Formula & Functional & Remark & Result \\
\hline
R-3m KYS2(10-14) on P-3m1 CaI2(0001) & r2SCAN+rVV10 & - & ideal work of separation 0.214 J m-2; closest atomic contact across the interface 3.50 angstrom; dipole-induced potential shift at the interface 0.195 eV \\
YZn(110) (Pm-3m)/NbRuSb(110) (F-43m) stack & r2SCAN+rVV10 & this method failed a lab check: work of separation & ideal work of separation 2.92 J m-2 \\